{"compound": "Ag2GeS4Sb", "space_group": "Pmn21", "system": "(010) slab, d_slab = 12.0 Å", "method": "DFT-LDA", "remark": "doubtful: it includes the strain energy of another functional's geometry", "surface formation energy [J/m²]": 0.32}
{"compound": "Cs2KCuF6", "space_group": "Fm-3m", "method": "PBE0-1/3", "theoretical HOMO-LUMO energy gap ΔE_HL [eV]": 6.325, "highest spin magnetic moment among all atomic sites [μ_B]": 1.371}
{"compound": "Fe3NiPd4", "space_group": "C2/m", "system": "Co(Pd) defect, on 1 of 16 sublattice sites", "method": "GGA-PBEsol", "electronic density of states near the Fermi level (within about 0.4 eV) [states/eV per atom]": 0.839, "spin polarization around the Fermi energy [%]": -56.46, "total spin moment per cell [μ_B]": 44.95, "highest spin magnetic moment among all atomic sites [μ_B]": 3.146}
{"compound": "GeSbTe3", "space_group": "P21/m", "system": "2D sheet, 1L", "method": "r2SCAN meta-GGA", "electronic density of states near the Fermi level (within about 0.2 eV) [states/eV per atom]": 0.487}
{"compound": "AsB6P3Sb2", "space_group": "Cm", "system": "As(B)[0] defect (next to 1 P), 36-site supercell", "method": "r2SCAN+SOC", "theoretical maximum gap around the Fermi energy [eV]": 0.215, "theoretical HOMO-LUMO energy gap ΔE_HL [eV]": 0.000}
{"compound": "Au2CaIn3Y2Zn", "space_group": "Imm2", "method": "PET-MAD-S 1.6 (machine-learned potential)", "Debye temperature derived from elastic moduli [K]": 211.1}
{"compound": "UAsSb", "space_group": "P4/nmm", "system": "neutral Sb vacancy, 24-atom cell", "method": "GGA-PBEsol", "mean outward displacement of first-shell atoms from the defect site [angstrom]": -0.023, "maximum host-atom displacement [angstrom]": 0.081}
{"compound": "A15 GeMo3", "system": "Y(Mo) defect, on 1 of 24 sublattice sites", "method": "r2SCAN meta-GGA", "a-axis length [angstrom]": 4.964, "average of the 14 shortest interatomic distances from the doping site [angstrom]": 2.931, "relative change in volume per atom [%]": 1.820}
{"compound": "Cr4Mo3V2", "space_group": "P-3m1", "system": "(10-10) slab, d_slab = 7.3 Å", "method": "r2SCAN meta-GGA", "electronic density of states near the Fermi level (within about 0.2 eV) [states/eV per atom]": 0.909}
{"compound": "Ca4Mg3H14", "space_group": "P31m", "system": "neutral Mg vacancy, 63-atom cell, from the pure elements", "method": "GGA-PBEsol", "formation energy E_f [eV]": 2.33}
{"compound": "AsK2Pb2Sb", "space_group": "P3m1", "method": "rSCAN", "electron band mass [m_0]": 0.27}
{"compound": "RhTa", "space_group": "Pmma", "system": "(100) slab, d_slab = 13.6 Å", "method": "r2SCAN meta-GGA", "work function [eV]": 4.43}
{"compound": "N2PZr4", "space_group": "Cmcm", "system": "B(i)[0] defect, 28-site supercell", "method": "HISS", "electronic density of states near the Fermi level (within about 0.4 eV) [states/eV per atom]": 0.321}
{"compound": "In5Nb2", "space_group": "P4/mbm", "system": "(100) slab, d_slab = 15.0 Å", "method": "HSE12s+SOC", "remark": "doubtful: it includes the strain energy of another functional's geometry", "surface formation energy [J/m²]": 1.46}
{"compound": "CdNa2S3SeSi", "space_group": "Cm", "method": "TASK", "electron band mass [m_0]": 1.03}
{"compound": "BaBi2O6", "space_group": "P-31m", "system": "(10-11) slab, d_slab = 11.1 Å", "method": "HSE06 hybrid DFT", "theoretical band gap E_g [eV]": 2.76, "experiment": "bulk BaBi2O6 (PbSb2O6 type, P-31m): band gap = 1.93 eV"}
{"compound": "Cu5Ru", "space_group": "C2/m", "method": "rMS-RPBEl", "remark": "doubtful: it includes the strain energy of another functional's geometry", "heat of formation [eV atom⁻¹]": 0.14}
{"compound": "Sc3Pt3CuGe2", "space_group": "P-62m", "system": "(10-10) surface, 22.7 Å film", "method": "HSE06 hybrid DFT", "theoretical band gap E_g [eV]": 0.00}
{"compound": "Mg2OS", "space_group": "Pmmn", "system": "Mg(i)[0] defect, 32-site supercell", "method": "DFT-LDA", "highest spin magnetic moment among all atomic sites [μ_B]": 0.000}
{"compound": "Sc3As2Se", "space_group": "C2/m", "system": "Sn substituting for As, 1 in 10", "method": "HSE06 hybrid DFT", "substitution energy [eV]": 2.25}
{"compound": "C49 HfSi2", "system": "Pb(Si) defect (next to 4 Hf and 4 Si), dopant: Pb, 12.5%", "method": "r2SCAN meta-GGA", "a-axis length [angstrom]": 3.754, "cell length b [angstrom]": 14.79, "c-axis lattice parameter [angstrom]": 3.727, "average of the 8 shortest interatomic distances from the doping site [angstrom]": 2.789, "relative change in volume per atom [%]": 6.504}
{"compound": "Au2BaMg2", "space_group": "I4/mmm", "system": "V(Au)[0] defect, pure-element reservoirs, 25-atom supercell", "method": "r2SCAN meta-GGA", "formation energy E_f [eV]": 1.76}
{"compound": "Au3In3Pd2", "space_group": "P31m", "system": "Au(Pd)[0] defect, 24-site supercell", "method": "optB88-vdW", "electronic density of states near the Fermi level (within about 0.4 eV) [states/eV per atom]": 0.264}
{"compound": "ordered HgSe0.5Te0.5", "space_group": "I-42d", "system": "(110) slab, d_slab = 6.7 Å", "method": "WC", "electron affinity χ [eV]": 4.14}
{"compound": "ferroelectric LiNbO3", "method": "HSE06 hybrid DFT", "heat of formation [eV atom⁻¹]": -2.72, "experiment": "formation enthalpy = -1365.2 kJ/mol (hexagonal, 298 K)"}
{"compound": "AlHfInZr", "space_group": "P4mm", "system": "Sn(In) defect, on 1 of 8 sublattice sites", "method": "r2SCAN meta-GGA", "a-axis length [angstrom]": 3.059, "c-axis lattice parameter [angstrom]": 8.664, "average of the 12 shortest interatomic distances from the doping site [angstrom]": 3.146, "relative change in volume per atom [%]": 0.037}
{"compound": "AsP", "system": "Ge substituting for As in a sheet, 6.25% Ge", "method": "HSEsol", "electron affinity χ [eV]": 4.69}
{"compound": "Al2Co3Nb4Ni3", "space_group": "Pm", "method": "r2SCAN meta-GGA", "remark": "doubtful: the cell and its end members may not have kept one structure", "ΔH_mix relative to Nb2Co3Al (P63/mmc) and Nb2Ni3Al (P63/mmc) [meV atom⁻¹]": -8.763}
{"compound": "CaZnSbH", "space_group": "R-3m", "method": "r2SCAN meta-GGA", "a-axis length [angstrom]": 4.357, "c-axis lattice parameter [angstrom]": 30.58}
{"compound": "Bi2HgSn2", "space_group": "P-1", "system": "(100) slab, d_slab = 17.6 Å", "method": "HSE06 hybrid DFT", "theoretical band gap E_g [eV]": 0.00}
{"compound": "inverse perovskite Ca3NTl", "method": "WC", "electronic density of states near the Fermi level (within about 0.4 eV) [states/eV per atom]": 0.690}
{"compound": "ScV2B6", "space_group": "P6/mmm", "method": "GGA-PBEsol", "K_0 [GPa]": 261}